Simulation summary

We ran ωB97X-D3(BJ) on the homogeneous gas-phase protolytic reaction between IrCl(CO)3 and N2H4 producing Ir(NH2NH)(CO)3 and HCl and found that its first reactant's reacting Ir–Cl bond length is 2.33 Å, its Mayer's bond order for the reacting iridium-chlorine bond in the first-listed reactant is 0.75, its Ir Hirshfeld charge (first reactant) is 0.00 e, its separation between the H and N atoms of the second reactant's reacting bond is 1.02 Å and its Mayer bond order in reactant 2 of the H–N bond involved in the reaction is 0.99. When a reaction intermediate of IrCl(CO)3 + BH3 → IrH(CO)3 + BH2Cl (ligand exchange, gas phase) (singlet, with both the old and the new bonds) is calculated with ωB97X-D3(BJ), the length of the Ir–Cl bond that is cleaved in the reaction is 2.55 Å, the Mayer bond order of the Ir–Cl bond broken in the reaction is 0.25, the length of the B–H bond that is cleaved in the reaction is 1.43 Å, the Mayer bond order of the B–H bond broken in the reaction is 0.38, the Ir–H distance (bond formed in the reaction) is 1.71 Å and the Mayer bond index of the Ir-H bond that the reaction creates is 0.47.